First-principles data

With r2SCAN meta-GGA, we obtain for Ni at the coincidence interface of Ir(111) with N-terminated TiN(111) (one solute atom per 1.02 nm², matched at 16:13 surface cells, rotated by 13.9°, TiN strained by 0.8% and 0.8%) (remark: not checked against measurements; an idealized interface, with no sites tried inside the TiN) a ΔE_seg^s, bulk Ir substitutional site → TiN fracture surface (negative if segregation is favored) of -0.10 eV.